1. Ge(100)-(2×1), with one H on each dimer atom, etch step (*Ge)2(*GeH)Ge• + SF4(g) → (*Ge)2(*GeH)GeF + SF3(g) (the dangling bond taking F from SF4), 1.28 nm² cell: r2SCAN+rVV10 Ge-F distance at the transition state (a bond that the reaction forms) 2.26 Å, scissile F–S bond length in the transition structure 1.91 Å, lower bound for the imaginary wavenumber at the transition state 265 cm-1